When the Ti-Rh-Cu-Al compound TiRhCuAl (space group #216) is calculated with BEEF-vdW, the cell volume per atom is 14 A^3/atom.
When the Ti-Mo-Al compound Ti3Mo2Al (space group #123) is calculated with GGA-PBEsol, the cell volume per atom is 16 A^3/atom.
We ran HSE12 on the yttrium oxide Y2O (space group #70) and found that its cell volume per atom is 20 A^3/atom.
We ran r²SCAN on HfTi2Au2NiAl3 (space group #38) and found that its cell volume per atom is 16 A^3/atom.
We ran HSE on the Ti-V-Mn compound Ti2V2Mn (space group #139) and found that its cell volume per atom is 14 A^3/atom.
When NaAg2BiBr4Cl2 (space group #1) is calculated with PET-OMat-S (machine-learned potential), the cell volume per atom is 30 A^3/atom.
When KIrTe2 (space group P63/mmc) is calculated with vdW-DF3-opt2, the cell volume per atom is 28 A^3/atom.
We ran GFN1-xTB (tight binding) on Sn3Ge8Pb (space group P3m1) and found that its cell volume per atom is 28 A^3/atom.